[rev-vdW-DF2] the reaction SiF* → F* + Si* on Pt(111) (remark: the saddle has no imaginary mode on a rigid slab): transition-state F–Si bond length for the bond being broken = 2.83 Å, net Bader charge of the adsorbate at the transition state = 0.64 e, ZPVE correction to the forward barrier height = -0.04 eV